{"formula": "CaAl4", "sg": "I4/mmm, no. 139", "case": "aluminum atoms randomly occupying calcium lattice sites, defect-to-lattice-site ratio 6.0:100, corresponding to 30% of the calcium positions", "xc": "LDA on PBEsol geometries", "remark": "the lattice partly rebuilt itself on relaxing; a cell changed shape, which a film might not allow", "Fermi-level DOS per atom [states/(eV atom)]": 0.41}
{"formula": "gaseous NiClBr", "case": "name: bromochloronickel", "xc": "ωB97M-V//ωB97X-D3(BJ)", "remark": "a ground state's spin is unsure", "energy of the relaxed cation relative to the cation at the neutral geometry [eV]": -0.08}
{"formula": "ScPtP", "sg": "Pnma", "case": "r2SCAN structure, axes b < a < c", "xc": "r2SCAN + SOC + Boltzmann transport with a constant mean free path", "remark": "the same calculation in r2SCAN missed its lab check; its Fermi surface is small, so slight doping could change this greatly", "normal Hall coefficient at 295 K (low field along a, negative for n-type conduction) [×10⁻¹⁰ m³/C]": 61.0, "low-field Hall coefficient R0 for H ∥ b at T = 295 K [×10⁻¹⁰ m³/C]": 45.2, "initial slope dρ_H/dB of the ordinary Hall resistivity at 295 K for B ∥ c (negative if electron-like) [×10⁻¹⁰ m³/C]": -34.5, "direction-averaged ordinary low-field Hall coefficient RH at 295 K (negative for electrons) [×10⁻¹⁰ m³/C]": 23.9}
{"formula": "silicon carbide (SiC)", "sg": "P6_3mc, no. 186", "case": "interstitial helium at a (0001) single Shockley-type stacking fault, (4,2) in Zhdanov notation,, polytype 6H, Zhdanov numbers along the outward normal of the Si face, net charge 0", "xc": "r2SCAN", "remark": "not checked against measurements", "minimum segregation energy over sites in or beside the fault (negative for attraction) [eV]": 0.000}
{"formula": "polar orthorhombic (Pca21) ZrO2 with In on 6.25% of the cation sites and compensating vacancies on 1.56% of the O sites", "case": "fully relaxed (zero stress), one Zr30In2O63 SQS realization, single ferroelectric domain, Voigt axes 1 ∥ long lattice vector and 3 ∥ P counted from fluorite", "xc": "LDA", "remark": "not checked against measurements", "elastic constant C44 [GPa]": 80, "elastic constant C55 [GPa]": 82, "elastic constant C66 [GPa]": 114}
{"formula": "SiH(NMe2)3 adsorbed on bare amorphous InGaZnO4", "case": "molecular adsorbate, areal density 0.86 nm⁻²", "xc": "ωB97M-V//r2SCAN+rVV10", "remark": "not checked against measurements; one small patch, and a learned potential made the glass; at best metastable, as a reacted form is lower in r2SCAN+rVV10; a bond of the surface opens", "adsorption energy E_ads (negative = exothermic) [eV]": -2.86}
{"formula": "AlF2I(ads) → AlFI(ads) + F(ads) on RhAl(110) with mixed Al/Rh termination", "xc": "harmonic transition-state theory on r2SCAN+rVV10//rev-vdW-DF2", "remark": "the same calculation in rev-vdW-DF2 missed its lab check on barriers; a pose with a barely broken bond is lower", "decadic logarithm of the forward rate coefficient in s⁻¹ at 200 °C": 6.2, "decadic logarithm of the forward rate coefficient in s⁻¹ at 300 °C": 7.5, "decadic logarithm of the forward rate coefficient in s⁻¹ at 400 °C": 8.3, "log10 of the reverse rate coefficient in s⁻¹ per surface site at 300 °C, for unit coverages of the reacting species": 9.3}
{"formula": "aqueous conversion of [Pb(C3H4N2)(OH)(H2O)2]⁺ (distorted seesaw, singlet, ligand bound by 1 ring N, protonated at ring N) to [Pb(C3H4N2)(OH)]⁺ (bent, singlet, ligand bound by 1 ring N, protonated at ring N)", "case": "balanced by liquid water; ligand, in any protonation state: pyrazole", "xc": "PBE0-D3(BJ)/SMD//B3LYP-D4 with no outer waters", "remark": "not checked against measurements", "standard Gibbs energy change at 25 °C [kJ/mol]": 6.5}
{"formula": "an extra Ir atom in amorphous SiO2", "case": "mean over cells' lowest sites", "xc": "r2SCAN+rVV10 on r2SCAN geometries", "remark": "not checked against measurements; a learned potential made the glass", "(+2/+1) level relative to the valence band maximum [eV]": 1.17, "(+1/0) level relative to the valence band maximum [eV]": 2.43, "acceptor ionization energy (0/-1) [eV]": 4.27}
{"formula": "ZrO2 (polar orthorhombic, No. 29) doped with Gd and Nb on 3.12% and 3.12% of the cation sites respectively", "case": "fully relaxed (zero stress), one Zr30GdNbO64 SQS realization, single ferroelectric domain, Voigt axes 1 ∥ long lattice vector and 3 ∥ P counted from fluorite", "xc": "r2SCAN+rVV10", "remark": "not checked against measurements", "elastic constant C11 [GPa]": 362, "elastic constant C22 [GPa]": 381, "elastic constant C33 [GPa]": 365, "elastic constant C23 [GPa]": 124, "elastic constant C13 [GPa]": 106, "elastic constant C12 [GPa]": 141}
{"formula": "PH3 adsorbed on Ru(0001), with a full layer of H in fcc hollows", "case": "coverage 0.99 per nm², intact", "xc": "r2SCAN+rVV10", "Bader charge on the adsorbate (net, positive for electron loss) [e]": 0.29, "work function change upon adsorption [eV]": -0.85}
{"formula": "gas-phase reaction SiH3Et → SiH2Et + H", "xc": "a collision-limit estimate on ωB97M(2)//PBE0-D3(BJ)", "remark": "not checked against measurements", "log₁₀ of the upper-bound high-pressure-limit rate coefficient in s⁻¹ at 200 °C": -26.1, "log₁₀ of the upper-bound high-pressure-limit rate coefficient in s⁻¹ at 300 °C": -18.6, "log₁₀ of the upper-bound high-pressure-limit rate coefficient in s⁻¹ at 400 °C": -13.3}
{"formula": "cobalt (Co)", "sg": "P6_3/mmc, no. 194", "case": "Cu_Co at an edge ⟨a⟩ dislocation with a prismatic glide plane, Burgers vector b = 1/3⟨11-20⟩, dislocation line ∥ [0001], glide plane (1-100), defect spacing along the line 8.2 Å", "xc": "RPBE", "remark": "the same calculation in r2SCAN missed its lab check in other metals", "Eb to the dislocation, positive if attractive [eV]": 0.34}
{"formula": "a-SiO2 surface at a coverage of 4.1 OH/nm²", "case": "band of the antisymmetric deformation of CH3 bonded to C (mixed with the scissor of CH2 bonded to C and N; antisymmetric deformation of CH3 bonded to N; 7 modes per cell) at the reacting site before the step O-H* + O-Hf(NEtMe)3* → (O)2Hf(NEtMe)2* + HNEtMe (earlier: Hf(NEtMe)4 binds at O-H and loses NEtMe as HNEtMe), 1.5 nm² per periodic cell", "xc": "r2SCAN+rVV10", "remark": "one small patch, and a learned potential made the glass", "assigned motion's contribution to the vibrational band [%]": 60}
{"formula": "HfZrO4", "sg": "Pc", "case": "W on Hf's site next to interstitial O, an ordered alloy, in its lowest form at each charge", "xc": "HSE06", "remark": "not checked against measurements", "trace of the relaxation volume tensor for q = -1, EF at the VBM [Å^3]": 4.7, "charge-state -1 relaxation volume, Fermi level pinned to the conduction band edge [Å^3]": 3.0}
{"formula": "Si27C18O45H54 model of organosilicate glass (SiCOH) with a methyl-to-silicon ratio of 2:3", "case": "one H2O molecule, energetically preferred site in one glass model, centered 1.96 Å from the nearest atom of the unperturbed network, closest approach H–O at 2.15 Å", "xc": "r2SCAN+rVV10", "remark": "not checked against measurements; the glass is a bond-switching model", "solution energy E_sol (gas-phase reference, negative = bound) [eV]": -0.50, "ΔZPE of dissolution [eV]": 0.08}